Simulation summary

orthorhombic OsB2 (space group Pmmn), (100) surface, 4.3 Å film by PET-OMAD-S (machine-learned potential) → E_surf 2.9 J m⁻²
rhombohedral ScCdInO4 (space group R3m), (11-20) slab, 6.8 Å thick film by r2SCAN → electron affinity 3.8 eV
chalcopyrite LiInTe2 (space group I-42d) by CHGNet 0.3.0 (machine-learned potential) → Voigt–Reuss–Hill shear modulus 1.81 GPa, Hill Young's modulus E_H 5.32 GPa, single-crystal elastic constant C11 32.69 GPa, single-crystal elastic constant C12 30.63 GPa, single-crystal elastic constant C13 31.31 GPa, single-crystal elastic constant C33 35.05 GPa
gray selenium (Se), neutral Cu interstitial, 27-atom host supercell, chemical potentials taken from the elemental phases by LDA (remark: doubtful: it includes the strain energy of another functional's geometry) → formation enthalpy 0.8 eV